Calculated properties

- Cl-terminated Ge(100)-(2×1) (one Cl on each dimer atom) after adsorption of 1.6 O per nm², 1.28 nm² surface cell: r2SCAN+rVV10 (remark: a rebuilt layer, which a real surface needn't reach; from a provisional projection) mean O-Ge ICOHP (added O bonded to 2 Ge) -7.30 eV, mean O-Ge bond order ICOBI (added O bonded to 2 Ge) 0.79